First-principles data

## Se5S4 (space group P1)
MACE-MPA-0+D3(BJ) (machine-learned potential) results
remark: doubtful: it relaxed to a cell whose proportions differ from the given one's by over 8%
G_VRH: 6.57 GPa
polycrystalline Young's modulus (Hill): 17.52 GPa
highest Γ-point phonon frequency of the simulation cell: 319.6 1/cm
alloy formation energy referenced to the P3121 phases of selenium and sulfur: 39.12 meV per atom
VRH Poisson's ratio: 0.334
v_L (polycrystal): 2.748 km s⁻¹

## PbSi2Ge3 (space group P3m1), Ge(i) (q = 0), 24 atoms per supercell, pure elements as reference
AM05 results
remark: doubtful: it includes the strain energy of another functional's geometry
ΔE_f: 0.82 eV